r²SCAN+rVV10 gives TiSiO4 (Cmmm, #65) a formation energy from the elements of -3.10 eV atom⁻¹.
r²SCAN+rVV10 predicts that the cesium gallium arsenide Cs3Ga13As10 (R-3, #148) has a formation energy from the elements of -0.43 eV atom⁻¹.
PBEsol gives the lead oxide Pb12O17 (P2/m, #10) a formation energy from the elements of -1.01 eV atom⁻¹.
r2SCAN gives Zn5I2O12 (Pn-3, #201) a formation energy from the elements of -0.96 eV atom⁻¹.
r2SCAN predicts that intermetallic Hf12Ti35Ru (Pm, #6) has a formation energy from the elements of 0.02 eV atom⁻¹.
r2SCAN predicts that the zirconium arsenide Zr3As (P4_2/n, #86) has a formation energy from the elements of -0.83 eV atom⁻¹.
r²SCAN+rVV10 predicts that Li2TiS3 (C2/m) has a formation energy from the elements of -1.57 eV atom⁻¹.
r2SCAN gives Zr5Si3N (P6_3/mcm, #193) a formation energy from the elements of -1.17 eV atom⁻¹.
HSEsol gives Ag13In7Ga7IO28 (P3, #143) a formation energy from the elements of -1.18 eV atom⁻¹.
r2SCAN gives Sr5Ir4As4Br2F4 (I4/mmm, #139) a formation energy from the elements of -2.12 eV atom⁻¹.
HSE06 gives Sn7Ge3O20 (Cmmm) a formation energy from the elements of -1.66 eV atom⁻¹.
r²SCAN+rVV10 predicts that the tin niobium oxide Sn2Nb2O7 (C2/c, #15) has a formation energy from the elements of -2.40 eV atom⁻¹.
r²SCAN+rVV10 predicts that AlTeF7 (C2/m) has a formation energy from the elements of -2.97 eV atom⁻¹.
r2SCAN predicts that Y3Si6N11 (P4bm, #100) has a formation energy from the elements of -1.53 eV atom⁻¹.
r2SCAN predicts that intermetallic TaRhPt (Pnma, #62) has a formation energy from the elements of -0.65 eV atom⁻¹.
r²SCAN+rVV10 predicts that ordered Cu3Mg1.2Cd0.8SbO6 (P-1, #2) has a formation energy from the elements of -1.47 eV atom⁻¹.
r2SCAN predicts that NdZnAsO (P63mc) has a formation energy from the elements of -1.94 eV atom⁻¹.
r2SCAN predicts that the titanium molybdenum nitride Ti3MoN4 (I-43m, #217) has a formation energy from the elements of -1.55 eV atom⁻¹.
r2SCAN gives intermetallic Ir6BeGa4Al (P4mm, #99) a formation energy from the elements of -0.58 eV atom⁻¹.
r2SCAN predicts that the gadolinium lutetium scandium oxide Gd10Lu3Sc3O24 (P-1, #2) has a formation energy from the elements of -3.77 eV atom⁻¹.
r2SCAN gives PdAsS (P2_13, #198) a formation energy from the elements of -0.41 eV atom⁻¹.
r2SCAN gives the lithium titanium nitride Li2Ti3N4 (R-3m, #166) a formation energy from the elements of -1.54 eV atom⁻¹.
r2SCAN gives Ca2Ni14B (P42/mnm) a formation energy from the elements of -0.12 eV atom⁻¹.
r2SCAN gives GaTiV2N2 (P63/mmc) a formation energy from the elements of -1.21 eV atom⁻¹.
HSE06+D3 predicts that the rubidium lithium aluminum arsenide Rb2LiAlAs2 (Pmmn, #59) has a formation energy from the elements of -0.60 eV atom⁻¹.
r2SCAN predicts that CsPr2Te2I3 (Cmcm, #63) has a formation energy from the elements of -1.70 eV atom⁻¹.
HSE06 predicts that ordered ZnZr0.5Ti0.5N2 (Pc, #7) has a formation energy from the elements of -0.97 eV atom⁻¹.
r2SCAN predicts that intermetallic Fe4Pt3Au (P4/mmm, #123) has a formation energy from the elements of -0.23 eV atom⁻¹.
r2SCAN predicts that intermetallic Nb3Co2Au3 (P4mm, #99) has a formation energy from the elements of -0.10 eV atom⁻¹.
r2SCAN gives the lithium barium yttrium sulfide LiBaYS3 (Cmcm, #63) a formation energy from the elements of -2.26 eV atom⁻¹.
r²SCAN+rVV10 gives ordered Na0.5Li0.5BiSe2 (P2/m, #10) a formation energy from the elements of -0.83 eV atom⁻¹.
r2SCAN predicts that the bismuth niobium oxide BiNb3O10 (P-1, #2) has a formation energy from the elements of -2.34 eV atom⁻¹.